At the r2SCAN on HSE06 geometries level, an In-on-P antisite defect in zinc-blende InP (charge +2, spin 1, about C3v symmetry, nucleus: P with 4 In at 2.54 to 2.59 Å, 3.99 Å from the atom with the most spin, mean of 3 alike) (remark: the ground state is unsure) shows a spin-up minus spin-down electron count in the atom's Voronoi cell of 0.047 electrons. At the r2SCAN-D4/SMD//B3LYP-D4 level, the oxidative attack of Br2 on the In–P bond of the InCl2(H2O)–PH2 cluster model of InP in water (3 further explicit waters, etchant at 1 mol/L, multistep oxidation) (remark: this method missed its lab check; rough, as its top isn't a saddle; the metal has fewer neighbors than in many solids, so may react far more easily than its film; the metal may hold too few waters; ωB97M-V's barriers on metals are below measured ones) shows a Gibbs free energy of activation ΔG‡ at 25 °C for the greatest climb from the reactants or any previously reached minimum of 21.3 kJ mol⁻¹ and a log10 of the Eyring rate constant per bond (s⁻¹) at 25 °C and 1 M etchant of 9.1. At the PBEsol on rescaled r2SCAN geometries level, cleavage through a sheet of Ru on Cu sites in the (100) plane of Cu (Fm-3m) (3.92 Ru per nm² or 1 per 4 primitive cells of the plane, neutral cell, cut between atomic planes 1.79 Å apart) (remark: the same calculation in r2SCAN missed its lab check; may be of another magnetic state) shows a change in relaxed ideal work of fracture per Ru atom (energy at the new surface minus that in the bulk, negative if embrittling) of 0.69 eV and a relative change in relaxed cleavage energy compared with the pristine crystal of 11.9 %. According to HSE06 on r2SCAN geometries, a Ga atom (bonded to 5 O; to 4 O without the defect; 3.86 Å from the defect) at an O vacancy holding one H (charge +1; as H on metal; the missing O was bonded to 3 Ga; nearest metals Ga at 1.7 Å, Ga at 1.9 Å, Ga at 2.2 Å, In at 3.2 Å and Ga at 3.7 Å) in amorphous In-Ga-O with In:Ga = 1:2 (remark: such values missed their lab check; a learned potential made the glass; includes a lasting rearrangement of the glass; the sign means little, as η is near 1) has a gallium-71 quadrupolar coupling C_Q of -18.9 MHz. According to r2SCAN ΔSCF on r2SCAN+rVV10 geometries, a surface Rh atom (bonded to 9 Rh, and to Cl of the adsorbate; level with the adsorbate-free surface's top heavy atom; one of 6 alike) beside reacted MoOCl4 (split into Cl2MoO (on Rh) and 2 × Cl (on Rh)) on adsorbate-free Rh(111) (coverage 1.01 per nm²) (remark: its lab check passed, but had no case like this; other products may be lower) has a Rh 3d5/2 BE (vs. E_F, one-point calibration to experiment) of 306.92 eV, a Rh 3d5/2 binding energy shift relative to the substrate peak of -0.30 eV, a Rh 3d5/2 initial-state shift vs. the substrate line of -0.37 eV and a final-state contribution to the Rh 3d5/2 core-level shift relative to the substrate peak of 0.07 eV. At the r2SCAN meta-GGA level, a Ga atom (bonded to 4 O; 3.73 Å from the defect) at an O vacancy holding two H (charge 0; as two H on metals; the missing O was bonded to 2 Ga and 2 Zn; nearest metals Ga at 2.2 Å, Ga at 2.4 Å, Zn at 2.5 Å, Zn at 2.6 Å and Ga at 3.6 Å) in amorphous Ga-Zn oxide (Ga:Zn = 2:1) (remark: not checked against measurements; a learned potential made the glass; with the core hole its sign may differ) shows an initial-state ΔBE(Ga 1s) vs. the Ga mean in the defect-free film of -0.03 eV and an initial-state contribution to the Ga 1s binding energy shift, referenced to the same atom with no defect present of -0.45 eV. According to DD-RSH-CAM, Ni replacing Ga in Al1 Ga3 P4 (P-43m) (an ordered alloy) has a nearest-neighbour distance d_NN of Ni (neighbour: P), charge 0 of 2.36 Å, a displacement of Ni from the lattice site in charge state 0 of 0.06 Å, a nearest-neighbour distance d_NN of Ni (neighbour: P), charge -1 of 2.36 Å and a displacement of Ni from the lattice site in charge state -1 of 0.10 Å. According to ωB97M(2) with measured sublimation enthalpies, the conversion of gaseous WOF4 + 3 H2 into solid W and gaseous H2O + 4 HF (remark: the same calculation in ωB97M-V missed its lab check) has a ΔH_298K for the reaction of 1.86 eV. According to DD-PBE0 on HSE06 geometries, W on Hf's site next to Y on Hf's site in monoclinic HfO2 (P21/c) (charge 0, spin 1/2, about C1 symmetry, nucleus: O with 1 W at 1.93 Å and 2 Hf at 2.16 to 2.17 Å, 1.93 Å from the atom with the most spin) (remark: the sign means little, as η is near 1) has an e²qQ/h for ¹⁷O of -2.56 MHz. According to PBEsol on r2SCAN geometries, dissolved Ga in TiB2 (P6/mmm) (rich limits set by the pure elements or spontaneous vacancies, ignoring other compounds) (remark: the same calculation in r2SCAN missed its lab check; may not be converged with the cell's size; this route is in doubt) has an equilibrium E_a for Ti-vacancy-assisted diffusion from the ground-state site, Ti-rich of 13.84 eV and an equilibrium activation energy Q for diffusion via Ti vacancies in the B-rich limit, measured from its lowest-energy site of 7.36 eV. At the HSE06 hybrid DFT level, a Li interstitial paired with substitutional Au in diamond cubic Si (Fd-3m) (charge -1, spin 1/2, about C1 symmetry, nucleus: Au with 4 Si at 2.35 to 2.44 Å and 1 Li at 2.44 Å, part of the defect, 2.44 Å from the atom with the most spin) (remark: transition-metal guests' couplings missed their lab check; the orbital term is left out, and may be large) shows an A(¹⁹⁷Au) principal value (smallest in magnitude) of 14.8 MHz, a ¹⁹⁷Au principal hyperfine coupling constant of intermediate magnitude of -38.3 MHz, a ¹⁹⁷Au principal hyperfine coupling constant of largest magnitude of -41.2 MHz and a core-polarization term of ¹⁹⁷Au A_iso of -8.72 MHz. At the r2SCAN+rVV10 level, a shorted MFM stack of RuAl(110)/o-Hf0.5Zr0.5O2(001) (Pca21)/RuAl(110) (8 cation planes thick, ordered alloy, CsCl-type RuAl strained to fit the film, abrupt single-domain model, polarization counted from cubic fluorite, with 1/2 O removed and 1/2 N added for each outermost cation at its top interface, polarized toward the top interface, at the interface that the polarization points toward) (remark: not checked against measurements) shows an areal density of contacts between oxygen in the film and ruthenium in the electrode of 2.5 per nm², a length of the shortest contact between oxygen in the film and ruthenium in the electrode of 2.13 Å, an average O(film)–Ru(electrode) contact distance of 2.17 Å, an areal density of contacts between nitrogen in the film and ruthenium in the electrode of 7.6 per nm², a length of the shortest contact between nitrogen in the film and ruthenium in the electrode of 2.14 Å and an average N(film)–Ru(electrode) contact distance of 2.18 Å. According to r2SCAN meta-GGA, a Ga atom (bonded to 5 O; 2.38 Å from the defect) at interstitial H (charge +1; as a hydroxyl; nearest metals Ga at 2.4 Å, Ga at 2.4 Å, Ga at 2.8 Å, Ga at 3.0 Å and Ga at 3.3 Å) in amorphous Ga2O3 (remark: not checked against measurements; a learned potential made the glass; without the cell's charged background, about 0.2 eV higher per unit of positive charge; with the core hole its sign may differ) has an initial-state ΔBE(Ga 1s) vs. the Ga mean in the defect-free film of 0.14 eV and an initial-state contribution to the Ga 1s binding energy shift, referenced to the same atom with no defect present of 0.20 eV. At the RPBE level, Ta_4 cluster on the clean RuAl(110) surface (unreacted with the surface) (remark: the same calculation in r2SCAN+rVV10 missed its lab check) shows an E(heaped or upright) − E(flat-lying) of 1.64 eV. According to LAK on r2SCAN geometries, a Zn atom (neighbours O at 1.86, 1.95 and 2.10 Å; H at 1.69 Å; nearest metal Zn at 2.70 Å; 1.69 Å from the defect) at an O vacancy holding one H (charge 0; as H on metal; the missing O was bonded to 1 In and 3 Zn; nearest metals Zn at 1.9 Å, Zn at 2.1 Å, Zn at 2.3 Å, In at 2.5 Å and Ga at 3.7 Å) in non-crystalline InGaZnO4 formed by cooling at 270 kelvin per picosecond (remark: a learned potential made the glass; the structure isn't a minimum in HSE06; this form is never the stable one in HSE06) has a s-orbital spin population in the atom's PAW sphere of 0.004 electrons, a p-orbital spin population in the atom's PAW sphere of 0.005 electrons and a spin-up minus spin-down d occupation in the atom's PAW sphere of 0.002 electrons. According to PBEsol on r2SCAN+rVV10 geometries, perovskite BaZrO3 with 1 Ta for Zr and 1 N for O in 8 formula units (lowest arrangement found, stress-free, space group P4, pseudocubic axes a ≤ b ≤ c) (remark: not checked against measurements; its symmetry isn't settled) has a mean Ta Born charge Z* parallel to a of 6.54 e, a site-averaged b-axis Born effective charge of tantalum of 6.54 e, a mean Born effective charge Z*_cc of Ta of 7.28 e, a mean O Born charge Z* parallel to a of -3.03 e, a site-averaged b-axis Born effective charge of oxygen of -3.03 e and a mean Born effective charge Z*_cc of O of -2.90 e. At the r2SCAN on r2SCAN+rVV10 geometries level, a surface O atom (bonded to H and Ge, and to Hf of the adsorbate; 0.1 Å above the adsorbate-free surface's top heavy atom) beside reacted HfCl4 (split into Cl3HHfO (with OH from the slab, on O) and Cl (on Ge)) on Ge(100)-(2×1):H,OH with one of each on every dimer and all OH along the same edge of the row (coverage 0.78 per nm²) (remark: other products may be lower) shows an O Bader charge (ground state) of -1.32 e and an O Bader charge (core-hole state, incl. hole charge) of -0.86 e. At the r2SCAN meta-GGA level, an O vacancy near the interface of HfSiO4 on Si(001) (5.6 Å into the amorphous HfSiO4 from interface 1, the upper (001) face of Si against HfSiO4, at a site bonded to 1 Hf + 1 Si, Fermi level at the VBM of Si, against O2 molecules) (remark: one site in one model; not converged with the cell's size; a lower structure may be missing; not checked against measurements) shows a defect formation energy E_f for q = +2 of 6.70 eV. According to HSE06 ΔSCF, an In atom (bonded to 6 O at 2.07 to 2.40 Å; 3.5 Å from the defect's centre; 2.0 Å into the amorphous InGaZnO4 from the interface) at a Ga vacancy with added H (charge +1; spin moment 1 μB; 2.8 Å into the amorphous InGaZnO4 from the interface) in a stack of amorphous InGaZnO4 capped with amorphous SiO2 (remark: atoms' shifts narrowly missed their lab check; one small model of the interface; the mean of any spin-split line; includes a wider rearrangement of the stack) has a XPS binding-energy shift of In 3d from the same atom's defect-free value of 0.81 eV. At the HSE06 hybrid DFT level, a Si vacancy defect paired with Sn replacing Ge in zinc-blende SiGe (F-43m) (an ordered alloy, charge 0, spin 1, about C3v symmetry, nucleus: Si with 3 Ge at 2.39 to 2.44 Å and 1 Sn at 2.70 Å, 4.31 Å from the atom with the most spin, mean of 3 alike) (remark: the ground state is unsure; probably depends on the cell's size; the isotropic part lacks core polarization) shows a ²⁹Si isotropic hyperfine coupling constant of -25.2 MHz and an anisotropic part b of the silicon-29 hyperfine interaction (where A∥ = a + 2b) of -4.22 MHz. According to r2SCAN+rVV10, the band of the symmetric C-H stretch of CH3 bonded to N (2 modes per cell) at the reacting site after the step SiMe3(NMe2) → SiMe3* + NMe2* on adsorbate-free Au(111) (1.2 nm² cell) (remark: such values missed their lab check in r2SCAN+rVV10; the real surface's full reconstruction is left out; the product may have lower forms) has a lowest harmonic frequency in the band of 2925 cm⁻¹ and a highest harmonic frequency in the band of 2932 cm⁻¹. At the HSE06-D3(BJ)//r2SCAN+rVV10 level, the reaction In-O-H* + ZnEt2 → In-O-ZnEt* + C2H6 (next cycle's ligand exchange; following O-H* + InMe3 → O-InMe2* + CH4 and then O-InMe2* + H2O → O-InMe(OH)* + CH4 and then O-InMe(OH)* + H2O → O-In(OH)2* + CH4; the grafted In is bonded to one O and one OH of the surface) on α-cristobalite SiO2(101) with a single-silanol surface concentration of 4.9 × 10¹⁴ cm⁻² (1.63 nm² cell) (remark: other bonds change too; the starting surface has a lower form) shows a theoretical thin-slab E_g including surface states after reaction and desorption of any gaseous byproduct of 3.92 eV, a position of the slab's highest filled level on the vacuum scale following the reaction and release of any volatile product of -6.51 eV and a lowest unoccupied energy level of the product slab with respect to vacuum, without any gaseous by-product of -2.59 eV. According to HISS, Ti replacing Si paired with Be replacing Si in 4H-SiC (P63mc) (on the hexagonal site of Si and the quasi-cubic site of Si, net spin 1 μB at charge -1 and 0 μB at charge -2) (remark: such values missed their lab check) has a vertical emission energy for radiative capture of an electron by the defect in charge state -1 of 1.40 eV, an E_abs for electron photoemission to the conduction band from q = -2 (vertical) of 2.94 eV, an E_em for hole capture at q = -2 (vertical, if radiative) of 0.74 eV and an E_opt (vertical), hole photoionization to the valence band from charge -1 of 2.28 eV. At the r2SCAN meta-GGA level, Sc,Mo co-doped antipolar orthorhombic Pbca HfO2 with 12.5% Sc and 6.25% Mo on the cation sites (stress-free, one quasi-random Hf26Sc4Mo2O64 cell) (remark: not checked against measurements) shows a shortest lattice parameter of the pseudocubic cell of 4.995 Å, a middle pseudocubic lattice parameter of 5.052 Å and a longest edge of the pseudocubic cell of 5.219 Å. According to DLPNO-CCSD(T)/CBS//B3LYP-D4 plus ωB97M-V/SMD solvation, Si–Si bond cleavage in SiH(OH)2-SiH3 (a cluster model of silicon) via acid hydrolysis with aqueous H3O⁺ (3 further explicit waters, etchant at 1 mol/L, direct path with no adduct) (remark: this method missed its lab check; probably too high, as the hydronium must stay beside the bond) has a reactant-complex free energy at 25 °C, referenced to the free reactants of 31.6 kJ mol⁻¹, a transition-state free energy relative to infinitely separated reactants at 25 °C (Si–O bond forms as Si–Si bond breaks, with 3 H transfers) of 153.6 kJ mol⁻¹ and a Gibbs free energy of the product complex relative to the separated reactants at 25 °C of -68.6 kJ mol⁻¹. At the HISS level, substitutional Mo on the Al site near the interface of amorphous Al2O3 on monolayer MoS2 (2.9 Å into the amorphous Al2O3 from interface 1, at a site bonded to 4 O) (remark: one site in one model; not converged with the cell's size; the same calculation in HSE06 missed its lab check) shows a defect level (+2/+1) above the valence band edge of monolayer MoS2 of 1.37 eV. At the r2SCAN meta-GGA level, a regular Al-O bond near the interface of Al2SiO5 on GaN(0001) (1.4 Å into the amorphous Al2SiO5 from interface 1, the Ga face, (0001), of GaN against Al2SiO5, total charge 0, reaction: Al-O + H2 → Al-H + H-O) (remark: one path at one site in one model; the bonds that change differ from those named; not checked against measurements) shows an IS energy referenced to the separated reactants, neutral site and gas-phase H2 of 0.59 eV, an energy of the transition state with respect to the neutral site plus free H2 of 3.21 eV and an energy of the final state with respect to the neutral site plus free H2 of 2.64 eV. According to HSE06 hybrid DFT, an O atom (bonded to 1 Si at 1.57 Å and 1 Hf at 2.00 Å with an angle of 152°; 3.1 Å from the defect's centre; 1.5 Å into the amorphous SiO2 from the interface) at an O vacancy with added 2 H (charge -2; 1.2 Å into the monoclinic HfO2 from the interface) in a stack of (001)-oriented monoclinic HfO2 on amorphous SiO2 (remark: one small model of the interface) has an IAO partial charge on O in the ground state of -0.84 e. At the rev-vdW-DF2 level, chd adsorbed on Ru(0001) precovered with 11.8 F per nm² (1.02 nm² cell, chd: 1,3-cyclohexadiene) (remark: this method missed its lab check on clean surfaces; includes a transfer of charge that depends on the cell, and is probably overstated; it binds differently on the clean surface) shows an adsorption energy penalty vs. the clean surface (positive = weaker binding) of 1.33 eV. According to LAK on r2SCAN geometries, an O atom (bonded to 3 In at 2.06 to 2.14 Å) in a-In–Ga–Zn–O with cation ratio In:Ga:Zn = 3:1:1 (defect-free, quenched sample 6) (remark: such values missed their lab check; a learned potential made the glass; the sign means little, as η is near 1) has a ¹⁷O quadrupolar coupling constant C_Q of -3.42 MHz. According to r2SCAN-D4//ωB97X-D3(BJ), the gas-phase ion-pair formation e⁻ + ZrH(vinyl)3 → ZrH(vinyl)2⁺ + C2H3⁻ + e⁻ (remark: not checked against measurements) has a thermochemical threshold at 0 K of 8.97 eV. According to HSE06 hybrid DFT, Ge replacing Al paired with Ca replacing Al in α-Al2O3 (charge -1, spin 1/2, about C3 symmetry, nucleus: Ge with 6 O at 2.02 to 2.05 Å, part of the defect and with the most spin) (remark: this charge is never the stable one; the isotropic part lacks core polarization) has a ⁷³Ge principal hyperfine coupling constant of smallest magnitude of -1601 MHz, a principal HFCC A(⁷³Ge), intermediate in magnitude of -1601 MHz and a principal ⁷³Ge HFCC of greatest magnitude of -1607 MHz.